* tetragonal Fe5GaB2 (I4/mcm, no. 140): DFT (r2SCAN) largest atomic moment 2.60 μB, magnetisation 1.68 T, size of the spin polarisation at Fermi level 19 %, lead of parallel spins over the best other order 62 meV per magnetic atom
* rhombohedral GaSiSe (R-3m, no. 166): vdW-DF-cx net moment 0.00 μB/atom
* hexagonal Ta2N (P-31m, no. 162): DFT (r2SCAN) volume 13.3 Å³/atom
* cubic V4Mn3Al (Im-3m, no. 229): DFT (r2SCAN) mean energy of a set of vacancies 1.89 eV
* trigonal Mg7O6(OH)F (P-3m1, no. 164): r2SCAN+rVV10 density 3.44 g/cm³, energy above competing phases 23 meV/atom, cohesive energy 5.16 eV/atom
* tetragonal Ba4Sn2RuO10 (I4/mmm, no. 139): DFT (r2SCAN) density 6.96 g/cm³, energy above competing phases 26 meV/atom, cohesive energy 5.28 eV/atom, states at Fermi level 0.13 per eV per atom
* tetragonal TiCuSi (I4/mmm, no. 139), (112)-oriented surface, slab: large: BEEF-vdW, on RPBE's structures adsorption energy of H by BEEF-vdW -0.19 eV
* hexagonal Mg4Zn3O7 (P63, no. 173), (12-30)-oriented surface: DFT (r2SCAN) surface energy 1.32 J/m2